With ωB97X-D3(BJ), we obtain for the precursor complex for the gas-phase CuCl + SiHCl → Cu(SiHCl2) insertion (singlet state) a Cu-Cl distance (bond that the reaction breaks) of 2.10 Å, a Cu-Cl Mayer bond order (bond that the reaction breaks) of 0.99, a Cu-Si distance (bond that the reaction forms) of 2.17 Å, a Cu-Si Mayer bond order (bond that the reaction forms) of 1.05, a Si-Cl distance (bond that the reaction forms) of 4.27 Å and a Si-Cl Mayer bond order (bond that the reaction forms) of 0.07.